Computed values

orthorhombic HfZr2Ru3Co3Al3 [Imm2]; HSE06 hybrid DFT; computed Eg 0.66 eV
Sn4Se3SC4N4F4 [Pm]; B3LYP; computed Eg 3.75 eV